DFT results

Ca4Bi2O (space group I4/mmm)
functional: HSE
calculated lowest direct bandgap: 1.74 eV
calculated energy gap including spin-orbit interaction: 0.86 eV

tetragonal LiCuIn₄ (space group I422)
functional: r²SCAN
average volume per atom: 20.4 A^3/atom